Simulation summary

When the reaction Ru(chd)(CO)3* + O* → Ru(chd)(CO)2* + CO2* on Ru(10-15) precovered with 5.9 O per nm² (1.69 nm² cell, chd: 1,3-cyclohexadiene) is calculated with harmonic transition-state theory on optB88-vdW//rev-vdW-DF2 (remark: the same calculation in rev-vdW-DF2 missed its lab check on clean surfaces' barriers; a ligand is bound by another atom than usual; the layer rearranges into a higher form than its reference, and a lower one may exist; an adsorbed state may be short-lived; the barrier may be far too high, as the path may not begin at the reactant's lowest pose; the search may have missed a lower arrangement of the layer; may be too fast, as any rise to the separated fragments isn't counted), the common logarithm of the rate constant of the forward reaction in s⁻¹ per site, at 200 °C and unit coverages is -2.7, the common logarithm of the rate constant of the forward reaction in s⁻¹ per site, at 300 °C and unit coverages is 0.1 and the common logarithm of the rate constant of the forward reaction in s⁻¹ per site, at 400 °C and unit coverages is 2.1.

When the elementary step CH₃N(CH)CH₃* → CH₃N(CH)CH₂* + H* at the Al/Ru-terminated (110) surface of RuAl is calculated with harmonic transition-state theory on optB88-vdW//rev-vdW-DF2 (remark: the same calculation in rev-vdW-DF2 missed its lab check on barriers), the log10(k1/s⁻¹), forward step, T = 200 °C is 6.8, the log10(k1/s⁻¹), forward step, T = 300 °C is 8.0, the log10(k1/s⁻¹), forward step, T = 400 °C is 8.9 and the log₁₀(k_−1/s⁻¹), reverse step, per site with θ = 1 for each reacting adsorbate, T = 300 °C is 6.0.

We ran harmonic transition-state theory on r2SCAN+rVV10//rev-vdW-DF2 on the reaction Rh(PF3)* → Rh* + PF3* on Rh(111) precovered with 6.0 P per nm² (1.01 nm² cell) (remark: the same calculation in rev-vdW-DF2 missed its lab check on clean surfaces' barriers; the barrier may be too high, as the path starts above the reactants' lowest state; the slab's lower magnetic state isn't used) and found that its log10(k1/s⁻¹), forward step, T = 200 °C is 4.5, its log10(k1/s⁻¹), forward step, T = 300 °C is 5.8 and its log10(k1/s⁻¹), forward step, T = 400 °C is 6.8.

When the elementary step SiClF* → SiCl* + F* at the Co/Si-terminated (110) surface of CoSi₂ is calculated with harmonic transition-state theory on r2SCAN+rVV10//rev-vdW-DF2 (remark: the same calculation in rev-vdW-DF2 missed its lab check on barriers), the log10(k1/s⁻¹), forward step, T = 200 °C is 4.8, the log10(k1/s⁻¹), forward step, T = 300 °C is 6.2, the log10(k1/s⁻¹), forward step, T = 400 °C is 7.1 and the log₁₀(k_−1/s⁻¹), reverse step, per site with θ = 1 for each reacting adsorbate, T = 300 °C is 2.8.

We ran harmonic transition-state theory on RPBE//rev-vdW-DF2 on the reaction Ir(hfac)(CO)2* → Ir(CF3C(O)CC(CF3)O)(CO)2* + H* on Ir(211) precovered with 7.7 CO per nm² (1.82 nm² cell, hfac: hexafluoroacetylacetonate) (remark: it may split as it lands; may be too fast, as any rise to the separated fragments isn't counted; the reactant is unbound in this method, so this means little) and found that its log10(k1/s⁻¹), forward step, T = 200 °C is -6.0, its log10(k1/s⁻¹), forward step, T = 300 °C is -2.7 and its log10(k1/s⁻¹), forward step, T = 400 °C is -0.3.

We ran harmonic transition-state theory on rev-vdW-DF2 on cleavage of hydrogen from surface-bound CH₃CHCH₂, with CH₂CHCH₂ and H both staying adsorbed, on NiAl(100) terminated by aluminum (remark: this method missed its lab check on barriers) and found that its log10(k1/s⁻¹), forward step, T = 200 °C is 4.1, its log10(k1/s⁻¹), forward step, T = 300 °C is 5.6, its log10(k1/s⁻¹), forward step, T = 400 °C is 6.7, its log₁₀(k_−1/s⁻¹), reverse step, per site with θ = 1 for each reacting adsorbate, T = 300 °C is 2.2 and its log10 γ at 300 °C, γ = reaction probability per gas-surface collision is 0.0.

When the reaction Ta((CH3)3CN)(N(CH3)2)2(NH2)* → Ta((CH3)3CN)(N(CH3)2)2(NH)* + H* on N-terminated ε-TaN(10-11) is calculated with harmonic transition-state theory on RPBE//rev-vdW-DF2, the log10(k1/s⁻¹), forward step, T = 200 °C is 3.4, the log10(k1/s⁻¹), forward step, T = 300 °C is 5.1, the log10(k1/s⁻¹), forward step, T = 400 °C is 6.4 and the log₁₀(k_−1/s⁻¹), reverse step, per site with θ = 1 for each reacting adsorbate, T = 300 °C is -4.7.

When the reaction MoOCl4* + SiI3* → MoOCl3* + SiClI3* on Si-terminated hexagonal MoSi2(10-11) is calculated with harmonic transition-state theory on RPBE//rev-vdW-DF2 (remark: the surface itself rearranges; an adsorbate has partly split; the path may rise further; only an estimate, as no saddle converged; further bonds break past the saddle), the common logarithm of the rate constant of the forward reaction in s⁻¹ per site, at 200 °C and unit coverages is -3.1, the common logarithm of the rate constant of the forward reaction in s⁻¹ per site, at 300 °C and unit coverages is -0.3 and the common logarithm of the rate constant of the forward reaction in s⁻¹ per site, at 400 °C and unit coverages is 1.6.

We ran harmonic transition-state theory on rev-vdW-DF2 on the reaction Al(C2H5)(acac)* → Al(C2H5)* + acac* on Al/Cu-terminated η2-CuAl(001) (axes b < c < a) (acac: acetylacetonate) (remark: this method missed its lab check on barriers) and found that its log10(k1/s⁻¹), forward step, T = 200 °C is -3.8, its log10(k1/s⁻¹), forward step, T = 300 °C is -0.5, its log10(k1/s⁻¹), forward step, T = 400 °C is 1.9 and its log₁₀(k_−1/s⁻¹), reverse step, per site with θ = 1 for each reacting adsorbate, T = 300 °C is 7.5.

When the reaction SiH3N(CH3)2* → SiH2N(CH3)2* + H* on Si-terminated Mo3Si(110) precovered with 14.8 F per nm² (1.35 nm² cell) is calculated with harmonic transition-state theory on r2SCAN+rVV10//rev-vdW-DF2 (remark: the same calculation in rev-vdW-DF2 missed its lab check on clean surfaces' barriers; the surface itself rearranges; the layer rearranges into a lower form than its reference; an adsorbed state may be short-lived; it may split as it lands; counts from the reactant's rearranged layer; the top may be too high, as its layer is in a higher form than the reactant's; may include a further rebuilding of the surface; the saddle is mainly another motion than the bond's breaking; may be too fast, as any rise to the separated fragments isn't counted), the log10(k1/s⁻¹), forward step, T = 200 °C is 3.7, the log10(k1/s⁻¹), forward step, T = 300 °C is 5.2 and the log10(k1/s⁻¹), forward step, T = 400 °C is 6.2.

We ran harmonic transition-state theory on RPBE//rev-vdW-DF2 on the reaction Ta(N(CH3)2)2* → Ta(N(CH3)2)* + N(CH3)2* on Al-terminated Al3Ta(110) precovered with 17.2 Al per nm² (supercell area of 1.4 nm²) (remark: a lower path, on which other bonds change too, may exist) and found that its log10(k1/s⁻¹), forward step, T = 200 °C is 5.6, its log10(k1/s⁻¹), forward step, T = 300 °C is 6.9 and its log10(k1/s⁻¹), forward step, T = 400 °C is 7.9.

When SiH(CH₃)₃* dissociation to Si(CH₃)₃* + H* on O/Mo(110) with 10.7 O atoms/nm² (supercell area of 1.12 nm²) is calculated with harmonic transition-state theory on RPBE//rev-vdW-DF2 (remark: the layer has a lower arrangement that the search missed; the barrier may be too high, as the path starts above the reactants' lowest state; the saddle has no imaginary mode on a rigid slab; may be too fast, as any rise to the separated fragments isn't counted), the log10(k1/s⁻¹), forward step, T = 200 °C is -1.4, the log10(k1/s⁻¹), forward step, T = 300 °C is 0.9 and the log10(k1/s⁻¹), forward step, T = 400 °C is 2.6.

When splitting of SiF₃CH₃* into co-products CH₃* and SiF₃* on the (111) face of platinum is calculated with harmonic transition-state theory on optB88-vdW//rev-vdW-DF2 (remark: the same calculation in rev-vdW-DF2 missed its lab check on barriers), the log10(k1/s⁻¹), forward step, T = 200 °C is -2.1, the log10(k1/s⁻¹), forward step, T = 300 °C is 0.2, the log10(k1/s⁻¹), forward step, T = 400 °C is 1.9, the log₁₀(k_−1/s⁻¹), reverse step, per site with θ = 1 for each reacting adsorbate, T = 300 °C is -6.1 and the log10 γ at 300 °C, γ = reaction probability per gas-surface collision is -11.9.

We ran harmonic transition-state theory on optB88-vdW//rev-vdW-DF2 on the elementary step cyclo[C(CH₃)(SiCl)CHCHCHCH]* → (MeCp)* + SiCl* on Si-terminated (210) HfSi in the b < c < a axis convention (remark: the same calculation in rev-vdW-DF2 missed its lab check on barriers; a lower path, on which other bonds change too, may exist) and found that its log10(k1/s⁻¹), forward step, T = 200 °C is 6.6, its log10(k1/s⁻¹), forward step, T = 300 °C is 7.8, its log10(k1/s⁻¹), forward step, T = 400 °C is 8.6 and its log₁₀(k_−1/s⁻¹), reverse step, per site with θ = 1 for each reacting adsorbate, T = 300 °C is 4.3.

We ran harmonic transition-state theory on RPBE//rev-vdW-DF2 on the dissociation of adsorbed SiCl₂I to adsorbed SiCl₂ and I on Sc/Si-terminated ScSi(010) (unit cell with c < a < b) (remark: further bonds break past the saddle) and found that its log10(k1/s⁻¹), forward step, T = 200 °C is 11.5, its log10(k1/s⁻¹), forward step, T = 300 °C is 11.6, its log10(k1/s⁻¹), forward step, T = 400 °C is 11.8 and its log₁₀(k_−1/s⁻¹), reverse step, per site with θ = 1 for each reacting adsorbate, T = 300 °C is 1.6.

We ran harmonic transition-state theory on optB88-vdW//rev-vdW-DF2 on the transfer of one hydrogen atom from SiH₂Cl₂* to the surface, leaving SiHCl₂*, on NiSi(111) (Ni/Si-terminated, 1.7 preadsorbed CH₂CHCH₂/nm²) (supercell area of 1.16 nm²) (remark: the same calculation in rev-vdW-DF2 missed its lab check on clean surfaces' barriers; the saddle is mainly another motion than the bond's breaking) and found that its log10(k1/s⁻¹), forward step, T = 200 °C is 9.2, its log10(k1/s⁻¹), forward step, T = 300 °C is 9.6, its log10(k1/s⁻¹), forward step, T = 400 °C is 9.9, its log₁₀(k_−1/s⁻¹), reverse step, per site with θ = 1 for each reacting adsorbate, T = 300 °C is -0.9 and its common logarithm of the reaction probability per surface collision from the gas phase at 300 °C, layer blocking not included is -1.7.

When the elementary step CH₂OH* → HCHO* + H* at the Si/Ti-terminated (0001) surface of Ti₅Si₃ is calculated with harmonic transition-state theory on rev-vdW-DF2 (remark: this method missed its lab check on barriers; the program warned about an electronic state), the log10(k1/s⁻¹), forward step, T = 200 °C is 8.3, the log10(k1/s⁻¹), forward step, T = 300 °C is 9.1, the log10(k1/s⁻¹), forward step, T = 400 °C is 9.7 and the log₁₀(k_−1/s⁻¹), reverse step, per site with θ = 1 for each reacting adsorbate, T = 300 °C is -7.8.

We ran harmonic transition-state theory on r2SCAN+rVV10//rev-vdW-DF2 on the reaction Pt(CH3)2(CO)2* → Pt(CH3)(CO)2* + CH3* on Si-terminated PtSi(011) (axes b < a < c) precovered with 17.7 Pt per nm² (supercell area of 1.58 nm²) (remark: the same calculation in rev-vdW-DF2 missed its lab check on clean surfaces' barriers; an adsorbed state may be short-lived; it may split as it lands; may be too fast, as any rise to the separated fragments isn't counted) and found that its log10(k1/s⁻¹), forward step, T = 200 °C is 8.3, its log10(k1/s⁻¹), forward step, T = 300 °C is 9.1 and its log10(k1/s⁻¹), forward step, T = 400 °C is 9.7.

When cleavage of hydrogen from surface-bound CH₃, with CH₂ and H both staying adsorbed, on Mo₅Si₃(110) terminated by silicon is calculated with harmonic transition-state theory on rev-vdW-DF2 (remark: this method missed its lab check on barriers; the barrier may be too low, as DFT didn't follow the whole path), the log10(k1/s⁻¹), forward step, T = 200 °C is 4.6, the log10(k1/s⁻¹), forward step, T = 300 °C is 6.1, the log10(k1/s⁻¹), forward step, T = 400 °C is 7.1 and the log₁₀(k_−1/s⁻¹), reverse step, per site with θ = 1 for each reacting adsorbate, T = 300 °C is 5.5.